Q: What does TPSS give for SnSi4Ge5 (I-4m2) (remark: doubtful: it includes the strain energy of another functional's geometry)?
A: The formation energy is 0.1 eV per atom.

Q: What does DFT (LDA) give for rutile-type SiO2 (remark: doubtful: it includes the strain energy of another functional's geometry)?
A: The energy relative to the P3221 structure is 5.68 meV/atom.

Task: estimate the DFT (LDA) result for an atomically thin sheet of GeBiSbSe4 (remark: doubtful).
Answer: work function 5.2 eV

Task: estimate the DFT-PBEsol result for HfSb (Pm-3m).
Answer: density of states within about 0.2 eV of the Fermi level 1.038 states/eV per atom and mean Fermi velocity 4.588 10⁵ m/s

Task: estimate the DFT (r2SCAN) result for TiAs (Fm-3m).
Answer: density of states within about 0.2 eV of the Fermi level 0.759 states/eV per atom, mean Fermi velocity 4.549 10⁵ m/s, shear modulus (Hill average) 70.79 GPa, Young's modulus (Hill average) 178.8 GPa, energy relative to the P63/mmc structure 100.9 meV/atom and Poisson's ratio (Hill average) 0.263

Q: What does DFT (r2SCAN) give for ZnMg3Te4 (Cmmm) (+1.5% uniaxial strain along [001])?
A: The longest distance from Te to its first shell of neighbours is 3.143 Å and the mean transverse strain is -0.281 %.

Q: What does DFT-PBE give for Ni2GeSi (Pmn2_1)?
A: The density of states within about 0.2 eV of the Fermi level is 0.309 states/eV per atom.

Q: What does DFT (LDA) give for InGaSb2 (P3m1) (-1% biaxial strain in the (0001) plane)?
A: The volume is 30 Å³ per atom.

Task: estimate the DFT-PBEsol result for TiPtSi4 (R-3m).
Answer: density of states within about 0.2 eV of the Fermi level 0.354 states/eV per atom

Task: estimate the DFT-PBEsol result for TiSiO4 (C2) (+0.5% biaxial strain in the (001) plane).
Answer: volume 21 Å³ per atom

Q: What does DFT-PBEsol give for Pt10Zn3Sn3 (Amm2) (-1.2% biaxial strain in the (100) plane)?
A: The energy relative to the unstrained cell is 3.317 meV/atom and the mean in-plane stress, positive in tension is -2.814 GPa.

Q: What does DFT (r2SCAN) give for Li4Mg2SiSn (Cmm2) (remark: doubtful: it includes the strain energy of another functional's geometry)?
A: The formation energy is -0.3 eV per atom.

Task: estimate the MS2 result for V2Al3As3 (R32) (no spin).
Answer: density of states within about 0.2 eV of the Fermi level 0.974 states/eV per atom

Q: What does PBE+U give for VCa2O3F (P4/nmm)?
A: The formation energy is -3.2 eV per atom.

Q: What does LDA (VWN) give for Zr2LaNaO6 (Fm-3m)?
A: The calculated smallest direct gap is 2.592 eV.

Task: estimate the PET-MAD-S 1.6 (machine-learned potential) result for Na2WS4 (Fd-3m).
Answer: shear modulus (Hill average) 15.16 GPa, Young's modulus (Hill average) 39.01 GPa, elastic constant C11 59.05 GPa, elastic constant C12 16.09 GPa and elastic constant C44 11.97 GPa